Relaxed structures from a DFT study of interstitial B in GaAl3P4 (P-43m)

They can include metastable forms and reference structures, such as a clean host or a free molecule. Learned potentials proposed many of the starting structures, and made any amorphous part.

A periodic cell (Al18BGa6P24, charge +1), relaxed in r2SCAN with forces of up to 0.12 eV/Å left:
49
Lattice="-5.4726 -5.4726 5.4726 -5.4726 5.4726 5.4726 -5.4726 0 -10.9453" pbc="T T T"
P -6.892 1.288 -6.75
Al -8.337 -2.628 -5.43
Ga -5.48 0.001 -5.369
Al -8.234 2.722 -5.429
Ga -10.928 0.032 -4.58
P -9.64 -4.075 -4.083
P -12.29 4.055 -4.124
P -6.885 -1.361 -4.049
P -12.446 -1.488 -3.84
P -9.447 1.52 -3.75
Al -5.481 -2.743 -2.73
Al -2.702 0.002 -2.735
Al -10.975 -2.822 -2.588
Al -13.777 0.013 -2.61
Al -8.133 -0.017 -2.563
Al -10.985 2.839 -2.569
P -4.016 -1.435 -1.389
P -9.625 -1.37 -1.319
P -12.423 1.447 -1.305
P -6.748 1.39 -1.3
P -9.57 4.174 -1.283
Al -8.222 -2.767 -0.025
Ga -11.024 0.023 0.01
Ga -5.372 -0.035 -0.026
Ga -0.021 0.006 0.013
Al -8.191 2.746 0.003
P -6.817 -1.393 1.265
P -9.624 1.399 1.313
P -4.016 1.391 1.281
P -6.822 4.144 1.325
P -9.555 -4.099 1.402
P -12.341 -1.372 1.392
Al -5.484 -2.801 2.573
Al -8.24 -0.036 2.55
Al -2.686 0.024 2.638
Al -5.404 2.776 2.588
Al -10.923 -2.725 2.733
Al -13.714 0.017 2.729
P -6.748 1.273 3.835
P -4.208 -1.305 3.888
P -9.537 -1.328 4.04
P -6.794 -4.083 4.076
P -12.323 1.358 4.075
P -4.168 4.056 4.158
B -5.47 0.004 4.413
Al -8.162 -2.686 5.394
Ga -10.93 0.002 5.404
Al -8.097 2.628 5.416
P -9.518 1.311 6.779

A periodic cell (Al18BGa6P24, charge +3), relaxed in HSE06 with forces of up to 0.15 eV/Å left:
49
Lattice="-5.4726 -5.4726 5.4726 -5.4726 5.4726 5.4726 -5.4726 0 -10.9453" pbc="T T T"
P -6.888 1.343 -6.885
Ga -5.425 0.047 -5.572
Al -8.136 -2.681 -5.536
Al -8.265 2.672 -5.516
P -6.768 -1.314 -4.223
P -9.605 1.323 -4.131
P -4.11 1.347 -4.112
P -9.458 -3.978 -3.952
Al -8.143 0.005 -2.855
Al -11.159 -2.721 -2.8
Al -10.942 2.695 -2.773
Al -2.77 -0.018 -2.736
Al -5.493 2.672 -2.742
B -8.621 -3.118 -2.389
P -7.047 -3.973 -1.55
P -9.475 -1.545 -1.523
P -4.125 -1.408 -1.398
P -12.339 1.327 -1.432
P -6.865 1.32 -1.392
P -9.592 4.059 -1.409
Al -8.226 2.696 -0.061
Ga -5.468 -0.014 -0.039
Ga -11.077 0.073 0.074
Al -8.194 -2.722 0.153
P -12.298 -1.482 1.29
P -9.564 1.327 1.331
P -4.134 1.354 1.344
P -6.811 -1.34 1.385
P -6.921 4.067 1.357
Al -10.921 2.79 2.614
Al -5.489 -2.751 2.733
Al -13.672 -0.193 2.672
Al -8.208 -0.005 2.733
Al -2.791 -0.016 2.71
Al -5.5 2.71 2.704
P -9.613 -1.382 4.041
P -6.879 -4.089 4.093
P -4.115 -1.405 4.086
P -6.852 1.361 4.076
P -4.111 4.087 4.076
Ga -5.684 5.279 5.309
Ga -5.481 -0.012 5.417
Al -8.222 2.71 5.424
Al -8.271 -2.75 5.458
Ga -10.841 -0.191 5.613
P -6.911 -1.332 6.76
P -9.618 1.388 6.8
P -6.888 4.058 6.866
Al -8.265 -0.007 8.16

A periodic cell (Al18BGa6P24, charge +2, net moment 1 μB), relaxed in HSE06:
49
Lattice="-5.4726 -5.4726 5.4726 -5.4726 5.4726 5.4726 -5.4726 0 -10.9453" pbc="T T T"
P -6.883 1.34 -6.88
Ga -5.432 0.031 -5.554
Al -8.145 -2.702 -5.539
Al -8.261 2.694 -5.524
P -6.785 -1.333 -4.206
P -9.599 1.341 -4.141
P -4.101 1.343 -4.108
P -9.473 -4.006 -4.01
Al -11.129 -2.734 -2.794
Al -8.146 0.017 -2.849
Al -10.961 2.691 -2.773
Al -2.75 -0.024 -2.723
Al -5.482 2.693 -2.749
B -8.587 -3.132 -2.419
P -6.987 -4.008 -1.532
P -9.458 -1.516 -1.542
P -4.127 -1.398 -1.393
P -12.325 1.312 -1.422
P -6.853 1.34 -1.396
P -9.598 4.048 -1.404
Ga -11.004 -0.039 -0.012
Ga -5.478 -0.012 -0.029
Al -8.227 2.692 -0.043
Al -8.202 -2.735 0.121
P -12.311 -1.466 1.302
P -9.587 1.31 1.305
P -6.831 -1.356 1.381
P -4.136 1.365 1.351
P -6.912 4.068 1.358
Al -10.921 2.769 2.624
Al -5.492 -2.759 2.733
Al -13.684 -0.183 2.681
Al -8.23 -0.005 2.722
Al -2.788 -0.018 2.707
Al -5.506 2.726 2.72
P -6.862 -4.103 4.117
P -9.628 -1.365 4.06
P -4.117 -1.4 4.081
P -6.867 1.357 4.077
P -4.13 4.11 4.092
Ga -5.484 -0.011 5.421
Al -8.24 2.706 5.436
Al -8.269 -2.74 5.453
Ga -10.977 -0.09 5.51
Ga -5.582 5.379 5.451
P -6.899 -1.343 6.773
P -9.641 1.361 6.795
P -6.897 4.055 6.858
Al -8.268 -0.01 8.162

A periodic cell (Al18BGa6P24, charge +1), relaxed in HSE06:
49
Lattice="-5.4726 -5.4726 5.4726 -5.4726 5.4726 5.4726 -5.4726 0 -10.9453" pbc="T T T"
P -6.805 1.31 -6.939
P -9.631 -1.406 -6.776
Al -8.062 -2.693 -5.545
Ga -5.447 -0.01 -5.542
Al -8.037 2.678 -5.471
P -9.315 -4.195 -4.207
P -9.527 1.383 -4.162
P -6.797 -1.336 -4.124
Al -10.898 -2.839 -2.865
Al -13.554 0.032 -2.757
Al -8.194 0.007 -2.765
Al -2.898 -0.022 -2.805
Al -10.859 2.774 -2.799
P -9.562 -1.426 -1.472
P -12.19 1.399 -1.425
P -6.845 1.376 -1.377
P -9.514 4.118 -1.406
P -6.828 -4.067 -1.342
P -4.168 -1.364 -1.334
P -14.831 -1.307 -1.269
Ga -10.876 -0.028 -0.056
Al -8.217 -2.711 -0.014
B -15.357 -0.001 -0.007
Ga -5.522 0.033 0.045
Ga -0.896 0.019 -0.012
Al -8.203 2.727 0.002
P -9.622 -4.085 1.294
P -12.211 -1.387 1.349
P -6.864 -1.369 1.4
P -9.573 1.367 1.355
P -6.89 4.111 1.416
P -1.643 -1.507 1.501
P -4.196 1.445 1.462
Al -10.914 -2.749 2.748
Al -10.949 2.734 2.723
Al -5.512 -2.75 2.77
Al -13.521 -0.046 2.759
Al -8.22 0.025 2.751
Al -2.887 0.008 2.804
Al -5.519 2.844 2.873
P -7.188 -3.95 3.982
P -9.647 -1.295 4.113
P -6.879 1.393 4.157
Al -8.375 -2.638 5.523
Ga -11.017 0.004 5.515
Ga -5.491 0.014 5.491
Al -8.372 2.648 5.493
P -6.828 -1.407 6.816
P -9.643 1.287 6.923

A periodic cell (Al18BGa6P24, net moment 1 μB), relaxed in HSE06 with forces of up to 0.11 eV/Å left:
49
Lattice="-5.4726 -5.4726 5.4726 -5.4726 5.4726 5.4726 -5.4726 0 -10.9453" pbc="T T T"
P -6.915 1.26 -6.797
Al -8.388 -2.605 -5.509
Al -8.274 2.695 -5.495
Ga -5.5 -0.014 -5.423
Ga -10.971 -0.029 -4.697
P -9.648 -4.082 -4.135
P -6.917 -1.365 -4.106
P -12.444 -1.54 -3.826
P -9.497 1.489 -3.828
Al -2.711 -0.004 -2.795
Al -10.975 -2.854 -2.604
Al -8.164 -0.01 -2.627
Al -11.014 2.822 -2.643
P -4.037 -1.439 -1.456
P -9.635 -1.364 -1.36
P -6.77 1.375 -1.36
P -12.456 1.45 -1.358
P -9.593 4.162 -1.356
Al -8.234 -2.759 -0.07
Ga -5.375 -0.034 -0.068
Al -8.208 2.743 -0.059
Ga -11.055 0.029 -0.041
Ga -0.042 -0.005 -0.039
P -6.829 -1.395 1.217
P -4.014 1.41 1.217
P -9.576 -4.102 1.35
P -12.375 -1.388 1.33
P -9.631 1.383 1.252
P -6.83 4.15 1.251
Al -5.465 -2.794 2.531
Al -8.231 -0.025 2.533
Al -5.424 2.781 2.534
Al -2.722 -0.001 2.595
Al -10.944 -2.725 2.685
Al -13.724 0.016 2.676
Al -10.963 2.73 2.662
P -4.234 -1.294 3.828
P -6.766 1.313 3.75
P -6.796 -4.093 4.005
P -9.539 -1.347 3.992
P -12.335 1.377 4.014
P -4.181 4.065 4.097
B -5.629 -0.093 4.309
Al -8.117 -2.666 5.346
Ga -10.938 0 5.334
Al -8.101 2.615 5.326
P -9.523 1.295 6.706
P -6.844 4.046 6.758
Al -8.311 0 8.271

A periodic cell (Al18BGa6P24, charge -1), relaxed in HSE06 with forces of up to 0.16 eV/Å left:
49
Lattice="-5.4726 -5.4726 5.4726 -5.4726 5.4726 5.4726 -5.4726 0 -10.9453" pbc="T T T"
P -6.885 1.35 -6.848
Al -8.305 -2.727 -5.696
Ga -5.521 -0.016 -5.468
Al -8.23 2.727 -5.479
B -9.674 -4.1 -4.951
P -6.922 -1.415 -4.186
P -4.127 1.367 -4.151
P -12.261 -1.431 -4.142
P -9.566 1.343 -4.128
P -9.026 -3.706 -3.284
Al -8.231 -0.05 -2.754
Al -2.795 -0.036 -2.798
Al -10.949 2.702 -2.787
Al -5.484 2.716 -2.755
Al -5.578 -2.749 -2.737
Al -13.618 -0.053 -2.739
Al -10.97 -2.682 -2.58
P -4.135 -1.41 -1.402
P -12.267 1.35 -1.401
P -6.86 1.344 -1.4
P -9.615 -1.281 -1.27
P -9.646 3.976 -1.286
Al -8.217 -2.751 -0.027
Ga -5.489 -0.036 -0.046
Al -8.229 2.654 0.03
Ga -10.968 0.062 0.091
P -4.113 1.37 1.261
P -12.36 -1.368 1.406
P -6.842 -1.397 1.354
P -6.853 4.058 1.357
P -9.593 1.376 1.463
Al -2.722 0.051 2.616
Al -5.462 -2.755 2.725
Al -8.203 -0.036 2.739
Al -5.473 2.675 2.685
Al -13.621 -0.162 3.019
P -6.896 -4.153 3.987
P -4.114 -1.25 3.952
P -4.09 4.02 4.009
P -9.57 -1.398 4.092
P -6.852 1.354 4.088
P -12.219 1.299 4.227
Al -8.176 -2.772 5.405
Ga -5.46 -0.008 5.435
Al -8.21 2.73 5.462
Ga -10.861 -0.043 5.556
P -6.82 4.099 6.788
P -9.507 1.344 6.88
Ga -10.939 -0.032 10.795

A periodic cell (Al18BGa6P24, charge -3), relaxed in HSE06:
49
Lattice="-5.4726 -5.4726 5.4726 -5.4726 5.4726 5.4726 -5.4726 0 -10.9453" pbc="T T T"
B -5.976 0.437 -9.905
P -6.729 -1.27 -9.273
Al -8.256 -0.003 -8.112
P -6.915 1.414 -6.764
Ga -5.566 0.001 -5.465
Al -8.37 -2.874 -5.428
Al -8.256 2.804 -5.425
P -12.267 -1.402 -4.094
P -6.948 -1.436 -4.123
P -4.158 1.343 -4.148
P -9.617 1.38 -4.086
P -9.736 -4.226 -3.958
Al -5.511 -2.738 -2.754
Al -2.706 -0.046 -2.821
Al -8.231 0.01 -2.739
Al -10.95 -2.725 -2.642
Al -10.938 2.693 -2.594
P -4.127 -1.351 -1.457
P -6.852 -4.082 -1.356
P -6.842 1.424 -1.446
P -9.575 -1.324 -1.309
P -12.38 1.321 -1.335
P -9.575 4.088 -1.279
Ga -5.459 0.045 -0.108
Al -8.214 -2.728 0.027
Ga -10.964 0.027 0.049
Al -8.154 2.743 0.021
P -6.808 -1.285 1.269
P -4.057 1.296 1.312
P -6.731 4.128 1.284
P -12.328 -1.34 1.423
P -9.552 1.388 1.39
Al -5.372 -2.674 2.536
Al -5.384 2.721 2.658
Al -10.859 -2.657 2.752
Al -8.217 -0.057 2.768
Al -13.709 -0.002 2.809
P -7.084 -3.738 3.607
P -6.777 1.361 4.037
P -4.141 -1.425 4.134
P -9.46 -1.44 4.161
Ga -6.132 5.108 4.582
Al -7.858 3.084 5.279
Ga -10.792 0.035 5.367
Ga -5.498 -0.032 5.461
Al -7.402 -3.529 5.917
P -9.384 1.506 6.669
Al -8.214 0.004 8.097
P -9.495 -1.39 9.458

A periodic cell (Al18BGa6P24, charge -2, net moment 1 μB), relaxed in HSE06:
49
Lattice="-5.4726 -5.4726 5.4726 -5.4726 5.4726 5.4726 -5.4726 0 -10.9453" pbc="T T T"
B -5.975 0.465 -9.892
P -6.748 -1.271 -9.348
Al -8.265 -0.024 -8.121
P -6.926 1.406 -6.785
Ga -5.581 -0.011 -5.482
Al -8.364 -2.873 -5.407
Al -8.248 2.785 -5.412
P -4.192 1.366 -4.181
P -12.257 -1.396 -4.102
P -6.933 -1.436 -4.107
P -9.616 1.378 -4.082
P -9.729 -4.213 -3.921
Al -2.762 -0.021 -2.904
Al -5.477 -2.728 -2.743
Al -8.227 0.009 -2.736
Al -10.949 -2.706 -2.627
Al -10.952 2.703 -2.624
P -6.83 -4.077 -1.356
P -4.06 -1.346 -1.437
P -6.832 1.418 -1.446
P -9.573 -1.313 -1.303
P -12.381 1.333 -1.334
P -9.586 4.086 -1.295
Ga -5.451 0.037 -0.114
Al -8.21 -2.725 0.013
Al -8.166 2.73 0.005
Ga -10.965 0.033 0.05
P -6.819 -1.275 1.27
P -4.068 1.282 1.318
P -6.755 4.124 1.28
P -12.333 -1.336 1.418
P -9.553 1.39 1.387
Al -5.396 -2.644 2.547
Al -5.41 2.704 2.63
Al -10.869 -2.649 2.752
Al -13.699 -0.002 2.821
Al -8.224 -0.038 2.769
P -7.058 -3.82 3.611
P -4.147 -1.431 4.147
P -6.791 1.387 4.054
P -9.437 -1.457 4.158
Ga -5.879 5.311 4.586
Ga -10.805 0.002 5.349
Al -7.991 2.928 5.407
Ga -5.491 -0.014 5.46
Al -7.433 -3.506 5.924
P -9.442 1.46 6.719
Al -8.184 -0.003 8.109
P -9.486 -1.436 9.42

A periodic cell (Al18BGa6P24, charge -1, net moment 2 μB), relaxed in HSE06:
49
Lattice="-5.4726 -5.4726 5.4726 -5.4726 5.4726 5.4726 -5.4726 0 -10.9453" pbc="T T T"
P -6.843 1.359 -6.923
Al -8.321 -2.767 -5.495
Ga -5.488 0.018 -5.519
Al -8.214 2.708 -5.519
B -10.047 -3.904 -4.598
P -6.849 -1.364 -4.186
P -9.578 1.357 -4.128
P -8.77 -3.728 -3.299
Al -10.947 -2.771 -2.854
Al -5.543 -2.769 -2.758
Al -2.788 -0.052 -2.816
Al -8.221 -0.038 -2.773
Al -10.977 2.706 -2.769
Al -5.451 2.683 -2.763
Al -13.666 -0.021 -2.707
P -9.629 -1.357 -1.392
P -4.137 -1.405 -1.41
P -6.853 1.338 -1.402
P -12.34 1.372 -1.345
P -9.604 4.015 -1.345
Al -8.22 -2.76 -0.076
Ga -10.938 0.016 -0.001
Ga -5.481 -0.025 -0.031
Al -8.214 2.673 0.005
P -9.573 -4.118 1.303
P -12.277 -1.442 1.335
P -6.871 -1.384 1.326
P -4.115 1.358 1.325
P -9.588 1.351 1.397
P -6.834 4.052 1.353
Al -5.512 -2.749 2.709
Al -8.216 -0.03 2.73
Al -2.743 -0.016 2.674
Al -5.466 2.706 2.728
Al -13.452 -0.241 2.965
P -6.937 -4.142 3.976
P -4.136 -1.352 4.04
P -9.572 -1.406 4.093
P -6.856 1.353 4.085
P -4.125 4.086 4.091
P -12.173 1.283 4.241
Ga -5.528 -5.401 5.384
Al -8.196 -2.773 5.429
Ga -5.483 -0.009 5.447
Al -8.217 2.73 5.453
Ga -10.829 -0.044 5.577
P -6.875 -1.359 6.801
P -6.838 4.094 6.791
P -9.519 1.377 6.899

A periodic cell (Al18BGa6P24, charge +3), relaxed in DD-RSH-CAM:
49
Lattice="-5.4726 -5.4726 5.4726 -5.4726 5.4726 5.4726 -5.4726 0 -10.9453" pbc="T T T"
P -6.893 1.345 -6.887
Ga -5.425 0.047 -5.572
Al -8.136 -2.684 -5.538
Al -8.266 2.673 -5.515
P -6.771 -1.318 -4.22
P -9.603 1.325 -4.129
P -4.108 1.348 -4.107
P -9.456 -3.977 -3.949
Al -8.143 0.006 -2.855
Al -11.161 -2.721 -2.8
Al -10.942 2.694 -2.773
Al -2.768 -0.017 -2.735
Al -5.493 2.673 -2.741
B -8.62 -3.119 -2.39
P -7.05 -3.972 -1.552
P -9.471 -1.55 -1.526
P -4.122 -1.411 -1.4
P -12.34 1.328 -1.435
P -6.867 1.322 -1.394
P -9.591 4.055 -1.411
Al -8.226 2.696 -0.06
Ga -5.468 -0.015 -0.038
Ga -11.071 0.067 0.068
Al -8.193 -2.723 0.155
P -12.299 -1.486 1.291
P -9.561 1.328 1.332
P -4.132 1.357 1.347
P -6.812 -1.342 1.389
P -6.925 4.065 1.358
Al -10.919 2.788 2.614
Al -5.488 -2.752 2.733
Al -13.671 -0.195 2.672
Al -8.208 -0.004 2.733
Al -2.792 -0.016 2.709
Al -5.5 2.712 2.704
P -9.612 -1.383 4.038
P -6.88 -4.086 4.093
P -4.113 -1.408 4.083
P -6.854 1.365 4.073
P -4.108 4.087 4.074
Ga -5.677 5.285 5.316
Ga -5.481 -0.013 5.416
Al -8.222 2.711 5.425
Al -8.272 -2.749 5.457
Ga -10.849 -0.184 5.606
P -6.915 -1.333 6.761
P -9.617 1.391 6.801
P -6.889 4.056 6.869
Al -8.266 -0.005 8.159

A periodic cell (Al18BGa6P24, charge +2, net moment 1 μB), relaxed in DD-RSH-CAM:
49
Lattice="-5.4726 -5.4726 5.4726 -5.4726 5.4726 5.4726 -5.4726 0 -10.9453" pbc="T T T"
P -6.888 1.342 -6.882
Ga -5.432 0.031 -5.554
Al -8.144 -2.702 -5.541
Al -8.262 2.695 -5.524
P -6.788 -1.336 -4.203
P -9.597 1.343 -4.139
P -4.099 1.345 -4.102
P -9.47 -4.003 -4.006
Al -11.131 -2.734 -2.795
Al -8.145 0.019 -2.849
Al -10.962 2.691 -2.773
Al -2.749 -0.024 -2.722
Al -5.482 2.694 -2.748
B -8.584 -3.129 -2.422
P -6.991 -4.005 -1.535
P -9.454 -1.521 -1.546
P -4.124 -1.401 -1.394
P -12.328 1.314 -1.425
P -6.855 1.343 -1.398
P -9.596 4.044 -1.406
Ga -11.001 -0.043 -0.016
Ga -5.478 -0.012 -0.028
Al -8.227 2.692 -0.042
Al -8.201 -2.735 0.123
P -12.312 -1.47 1.303
P -9.585 1.311 1.307
P -6.832 -1.357 1.387
P -4.134 1.368 1.354
P -6.914 4.066 1.36
Al -10.919 2.769 2.623
Al -5.491 -2.761 2.733
Al -13.683 -0.185 2.681
Al -8.23 -0.004 2.723
Al -2.788 -0.019 2.706
Al -5.506 2.727 2.72
P -6.864 -4.102 4.115
P -9.625 -1.366 4.059
P -4.115 -1.403 4.079
P -6.869 1.36 4.074
P -4.128 4.108 4.089
Ga -5.485 -0.011 5.421
Al -8.239 2.705 5.437
Al -8.269 -2.741 5.452
Ga -10.981 -0.087 5.506
Ga -5.579 5.382 5.455
P -6.905 -1.344 6.775
P -9.639 1.362 6.797
P -6.899 4.053 6.86
Al -8.269 -0.009 8.163

A periodic cell (Al18BGa6P24, charge +1), relaxed in DD-RSH-CAM:
49
Lattice="-5.4726 -5.4726 5.4726 -5.4726 5.4726 5.4726 -5.4726 0 -10.9453" pbc="T T T"
P -6.807 1.311 -6.942
P -9.629 -1.408 -6.777
Al -8.062 -2.693 -5.545
Ga -5.447 -0.01 -5.542
Al -8.036 2.678 -5.471
P -9.313 -4.193 -4.206
P -9.522 1.385 -4.16
P -6.8 -1.339 -4.121
Al -10.899 -2.841 -2.868
Al -13.553 0.031 -2.756
Al -8.194 0.007 -2.764
Al -2.897 -0.021 -2.806
Al -10.855 2.773 -2.798
P -9.561 -1.431 -1.477
P -12.191 1.402 -1.428
P -6.846 1.377 -1.379
P -9.509 4.115 -1.407
P -6.831 -4.063 -1.345
P -4.165 -1.365 -1.336
P -14.829 -1.31 -1.271
Ga -10.876 -0.03 -0.058
Al -8.217 -2.711 -0.014
B -15.36 -0.001 -0.007
Ga -5.521 0.034 0.047
Ga -0.905 0.019 -0.012
Al -8.203 2.725 0.003
P -9.621 -4.081 1.297
P -12.213 -1.39 1.352
P -6.866 -1.371 1.402
P -9.572 1.368 1.357
P -6.893 4.107 1.419
P -1.644 -1.515 1.509
P -4.193 1.45 1.467
Al -10.914 -2.749 2.748
Al -10.948 2.735 2.723
Al -5.509 -2.749 2.768
Al -13.521 -0.045 2.759
Al -8.219 0.025 2.751
Al -2.886 0.007 2.804
Al -5.52 2.846 2.875
P -7.19 -3.942 3.974
P -9.645 -1.296 4.11
P -6.883 1.396 4.155
Al -8.375 -2.637 5.522
Ga -11.018 0.004 5.515
Ga -5.492 0.015 5.492
Al -8.371 2.648 5.495
P -6.831 -1.41 6.819
P -9.64 1.288 6.926

A periodic cell (Al18BGa6P24, net moment 1 μB), relaxed in DD-RSH-CAM:
49
Lattice="-5.4726 -5.4726 5.4726 -5.4726 5.4726 5.4726 -5.4726 0 -10.9453" pbc="T T T"
P -6.917 1.261 -6.799
Al -8.389 -2.604 -5.507
Al -8.272 2.696 -5.497
Ga -5.499 -0.015 -5.421
Ga -10.969 -0.032 -4.69
P -9.646 -4.08 -4.132
P -6.92 -1.367 -4.102
P -12.451 -1.547 -3.824
P -9.491 1.497 -3.826
Al -2.711 -0.004 -2.794
Al -10.975 -2.854 -2.604
Al -8.164 -0.008 -2.627
Al -11.014 2.823 -2.642
P -4.033 -1.444 -1.459
P -9.633 -1.366 -1.362
P -6.772 1.377 -1.36
P -12.461 1.455 -1.36
P -9.59 4.161 -1.358
Al -8.235 -2.76 -0.07
Ga -5.373 -0.036 -0.068
Al -8.207 2.744 -0.06
Ga -11.056 0.03 -0.042
Ga -0.043 -0.005 -0.039
P -6.832 -1.397 1.219
P -4.01 1.414 1.217
P -12.376 -1.391 1.332
P -9.628 1.387 1.253
P -6.833 4.148 1.253
P -9.573 -4.099 1.353
Al -5.465 -2.794 2.529
Al -8.231 -0.025 2.532
Al -5.423 2.781 2.533
Al -2.723 0 2.595
Al -10.944 -2.726 2.685
Al -13.723 0.016 2.675
Al -10.964 2.729 2.661
P -6.767 1.316 3.749
P -4.232 -1.297 3.827
P -6.797 -4.09 4.001
P -9.537 -1.349 3.989
P -12.338 1.379 4.011
P -4.18 4.063 4.095
B -5.631 -0.095 4.311
Al -8.117 -2.666 5.342
Ga -10.939 0 5.333
Al -8.1 2.614 5.328
P -9.519 1.296 6.709
P -6.848 4.043 6.761
Al -8.311 -0.001 8.271

A periodic cell (Al18BGa6P24, charge -1), relaxed in DD-RSH-CAM:
49
Lattice="-5.4726 -5.4726 5.4726 -5.4726 5.4726 5.4726 -5.4726 0 -10.9453" pbc="T T T"
P -6.881 1.353 -6.859
Al -8.294 -2.719 -5.694
Ga -5.525 -0.016 -5.471
Al -8.229 2.719 -5.484
B -9.659 -4.092 -4.947
P -6.921 -1.419 -4.172
P -12.262 -1.431 -4.144
P -9.572 1.354 -4.124
P -4.138 1.365 -4.143
P -9.003 -3.684 -3.28
Al -8.24 -0.049 -2.757
Al -2.796 -0.035 -2.798
Al -10.954 2.704 -2.78
Al -5.492 2.717 -2.75
Al -5.571 -2.761 -2.741
Al -13.621 -0.057 -2.743
Al -10.966 -2.681 -2.587
P -4.14 -1.409 -1.409
P -12.274 1.346 -1.405
P -6.865 1.336 -1.402
P -9.612 -1.282 -1.268
P -9.643 3.979 -1.291
Al -8.226 -2.757 -0.022
Ga -5.484 -0.033 -0.038
Al -8.223 2.658 0.023
Ga -10.973 0.062 0.095
P -4.104 1.375 1.27
P -12.368 -1.377 1.403
P -6.852 -1.395 1.351
P -6.855 4.057 1.362
P -9.578 1.373 1.456
Al -2.72 0.047 2.617
Al -5.467 -2.758 2.718
Al -8.203 -0.037 2.744
Al -5.473 2.674 2.688
Al -13.623 -0.158 3.016
P -4.115 -1.261 3.944
P -6.895 -4.152 3.989
P -4.088 4.017 4.01
P -9.57 -1.401 4.092
P -6.852 1.355 4.09
P -12.224 1.307 4.227
Al -8.175 -2.771 5.405
Ga -5.453 -0.009 5.433
Al -8.216 2.732 5.455
Ga -10.863 -0.043 5.556
P -6.824 4.094 6.787
P -9.504 1.348 6.879
Ga -10.937 -0.033 10.804

A periodic cell (Al18BGa6P24, charge -3), relaxed in DD-RSH-CAM:
49
Lattice="-5.4726 -5.4726 5.4726 -5.4726 5.4726 5.4726 -5.4726 0 -10.9453" pbc="T T T"
B -5.977 0.443 -9.901
P -6.728 -1.271 -9.279
Al -8.255 -0.004 -8.114
P -6.919 1.417 -6.767
Ga -5.568 0 -5.466
Al -8.371 -2.875 -5.427
Al -8.254 2.803 -5.42
P -12.269 -1.404 -4.091
P -6.952 -1.44 -4.12
P -4.158 1.347 -4.148
P -9.616 1.382 -4.084
P -9.733 -4.224 -3.955
Al -5.512 -2.739 -2.754
Al -2.71 -0.044 -2.825
Al -8.231 0.01 -2.74
Al -10.95 -2.723 -2.64
Al -10.938 2.693 -2.595
P -4.123 -1.355 -1.461
P -6.853 -4.081 -1.358
P -6.844 1.427 -1.449
P -9.571 -1.326 -1.311
P -12.384 1.324 -1.339
P -9.572 4.084 -1.28
Ga -5.458 0.044 -0.109
Al -8.213 -2.729 0.025
Ga -10.965 0.027 0.048
Al -8.153 2.742 0.023
P -6.809 -1.289 1.271
P -4.054 1.298 1.315
P -6.732 4.126 1.288
P -12.33 -1.342 1.427
P -9.55 1.389 1.393
Al -5.373 -2.677 2.538
Al -5.383 2.721 2.66
Al -10.859 -2.657 2.752
Al -8.217 -0.058 2.767
Al -13.709 -0.002 2.811
P -7.096 -3.73 3.606
P -6.78 1.363 4.033
P -4.138 -1.429 4.13
P -9.451 -1.448 4.161
Ga -6.128 5.116 4.577
Al -7.861 3.078 5.28
Ga -10.79 0.033 5.366
Ga -5.498 -0.032 5.459
Al -7.405 -3.524 5.918
P -9.381 1.508 6.672
Al -8.214 0.004 8.099
P -9.491 -1.392 9.461

A periodic cell (Al18BGa6P24, charge -2, net moment 1 μB), relaxed in DD-RSH-CAM:
49
Lattice="-5.4726 -5.4726 5.4726 -5.4726 5.4726 5.4726 -5.4726 0 -10.9453" pbc="T T T"
B -5.977 0.472 -9.889
P -6.746 -1.272 -9.353
Al -8.264 -0.024 -8.122
P -6.93 1.41 -6.787
Ga -5.583 -0.012 -5.483
Al -8.364 -2.875 -5.407
Al -8.247 2.784 -5.408
P -4.191 1.368 -4.18
P -12.26 -1.398 -4.099
P -6.936 -1.44 -4.105
P -9.614 1.379 -4.079
P -9.727 -4.212 -3.92
Al -2.763 -0.02 -2.905
Al -5.476 -2.729 -2.743
Al -8.227 0.009 -2.737
Al -10.949 -2.706 -2.626
Al -10.952 2.704 -2.626
P -6.831 -4.076 -1.358
P -4.056 -1.349 -1.441
P -6.834 1.421 -1.449
P -9.569 -1.316 -1.306
P -12.384 1.336 -1.338
P -9.583 4.082 -1.297
Ga -5.45 0.037 -0.116
Al -8.209 -2.725 0.013
Ga -10.965 0.033 0.049
Al -8.165 2.729 0.006
P -6.82 -1.279 1.272
P -4.067 1.285 1.322
P -6.756 4.122 1.284
P -12.335 -1.337 1.422
P -9.55 1.391 1.39
Al -5.397 -2.646 2.549
Al -5.41 2.704 2.632
Al -10.868 -2.649 2.753
Al -13.699 -0.003 2.822
Al -8.224 -0.039 2.768
P -7.071 -3.809 3.611
P -4.142 -1.435 4.144
P -6.794 1.389 4.051
P -9.429 -1.465 4.158
Ga -5.88 5.317 4.581
Ga -10.803 0 5.348
Al -7.992 2.925 5.407
Ga -5.49 -0.015 5.458
Al -7.437 -3.502 5.925
P -9.44 1.462 6.723
Al -8.185 -0.004 8.111
P -9.483 -1.439 9.423
